rev-vdW-DF2//r2SCAN+rVV10 run on pristine Ru(0001), reaction HCOOH → O2CH* + H* (by O-H scission), 1.01 nm² cell (remark: not checked against measurements) finished: reaction energy (from the separated reactants to the adsorbed products) = -1.81 eV
optB88-vdW//r2SCAN+rVV10 run on pristine Mo(110), reaction C6H6N* + H2 → aniline + H* at a full inhibitor layer of aniline (bound by aniline → C6H6N* + ½ H2; 2.6 per nm²), 1.54 nm² cell (remark: r2SCAN+rVV10 missed its lab check on layers' densities and losses) finished: reaction energy (from the separated reactants to the adsorbed products) = -0.04 eV, reaction energy (from the separated reactants to the separated products) = 2.02 eV, reaction energy (from the separated reactants to the separated products, with the surface annealed) = 1.67 eV, desorption energy of the gaseous product = 2.07 eV
ωB97M-V//r2SCAN+rVV10 run on a-TiO2 slab with 4.1 OH per nm² following Mo(CO)6 → Mo(CO)5(ads) + CO(g), reaction Mo(CO)5* + H2 → Mo(CO)4(H2)* + CO, 1.46 nm² cell (remark: not checked against measurements; one patch of a glass that a learned potential made) finished: reaction energy (from the separated reactants to the adsorbed products) = 0.46 eV, reaction energy (from the separated reactants to the separated products) = 0.64 eV, desorption energy of the gaseous product = 0.19 eV
ωB97M-V//r2SCAN+rVV10 run on methylated amorphous SiO2 with 2.8 × 10¹⁴ Si-CH3/cm² and 1.4 × 10¹⁴ OH/cm² (SiOCH model), reaction O-H* + GeCl4 → O-GeCl3* + HCl, 1.45 nm² cell (remark: not checked against measurements; one patch of a glass that a learned potential made; the slab may have a lower form) finished: reaction energy (from the separated reactants to the adsorbed products) = -0.31 eV, reaction energy (from the separated reactants to the separated products) = -0.02 eV, desorption energy of the gaseous product = 0.29 eV
HSE06-D3(BJ)//r2SCAN+rVV10 run on Si(100)-2×1:H, with a single H on every dimer atom, reaction Si-H* + PH3 → Si-PH2* + H2, 1.18 nm² cell (remark: not checked against measurements) finished: reaction energy (from the separated reactants to the adsorbed products) = -0.41 eV, reaction energy (from the separated reactants to the separated products) = -0.35 eV, desorption energy of the gaseous product = 0.06 eV
optB88-vdW//r2SCAN+rVV10 run on a-HfO2 (6.7 OH/nm²), reaction OH* + HexSH → C6H13S* + H2O (HexSH = hexanethiol), 1.19 nm² cell (remark: not checked against measurements; one patch of a glass that a learned potential made) finished: reaction energy (from the separated reactants to the adsorbed products) = -1.24 eV, reaction energy (from the separated reactants to the separated products) = -0.43 eV, desorption energy of the gaseous product = 0.81 eV
rev-vdW-DF2 on r2SCAN+rVV10 geometries run on amorphous SiOCN with 11 at.% H (Si40O40N18C10H14 model), reaction Si-N + H2 → Si-H + H-N of one molecule with one Si-N bond, at one 1.75 Å bond picked for a low product, with the attacked Si bonded to 2 O and 2 N, and the leaving N to 3 Si at angles of 125° and 126° to the bond (remark: the same calculation in r2SCAN+rVV10 missed its lab check on reaction energies; the glass is a bond-switching model) finished: reaction energy (from the free gas and the empty glass, negative if favourable) = -0.13 eV
r2SCAN+rVV10//rev-vdW-DF2 run on the reaction HF* + O* → OH* + F* on Cu(111) (remark: not checked against measurements) finished: reaction energy (each species adsorbed separately) = -1.12 eV